Simulation summary

crystal & space group & system & functional & surface energy per unit area [J m-2] \\
\hline
Ga7Te10 & R32 & (02-21) surface & DFT (r2SCAN) & 0.30 \\
Nb36PtSi23 & Pmm2 & (102) surface & DFT (r2SCAN) & 2.43 \\
UMgPd6 & P4/mmm & (112) surface & DFT (r2SCAN) & 1.42 \\
HgAs$_2$ & P$\bar{3}$m1 & (0001) surface plane & r²SCAN+D4 & 0.16 \\
CaNbO3 & Pnma & (101) surface & DFT (PBEsol) & 1.29 \\
ZrNbGa & P6$_3$/mmc & (10$\bar{1}$2) surface plane & r²SCAN+rVV10 & 2.34 \\
rhombohedral BiAlO3 & R3c & (01-12) surface & r²SCAN+rVV10 & 1.11 \\
cubic perovskite CsCdBr$_3$ & Pm$\bar{3}$m & (100) surface plane & r²SCAN+rVV10 & 0.27 \\
PtIn7Se20 & P1 & (110) surface & r²SCAN+rVV10 & 0.21 \\
FeCo$_{14}$Ge & P4/mmm & (001) surface plane & DFT (r2SCAN) & 2.10 \\
Cu5Au6 & Immm & (031) surface & DFT (LDA) & 1.45 \\
Zn$_2$Sn$_2$As$_3$N & C2 & (001) surface plane & DFT (r2SCAN) & 0.61 \\